Simulation summary

At the HSE06 hybrid DFT level, Co on Zr's site in monoclinic ZrO2 (P21/c) (charge +1, spin 2, about C1 symmetry, nucleus: O with 1 Co at 1.73 Å and 2 Zr at 2.25 to 2.26 Å, 1.73 Å from the atom with the most spin) (remark: a lower, rearranged state exists; the ground state is unsure) shows a Fermi contact hyperfine coupling a_iso of ¹⁷O of -11.9 MHz, a ¹⁷O anisotropic HFCC A_aniso (A∥ = A_iso + 2A_aniso) of -8.11 MHz, a ¹⁷O CQ of -4.12 MHz, an asymmetry parameter η of 0.82, an integrated spin magnetization in the atom's Voronoi volume of 0.336 electrons and a s-orbital spin population in the atom's PAW sphere of 0.008 electrons.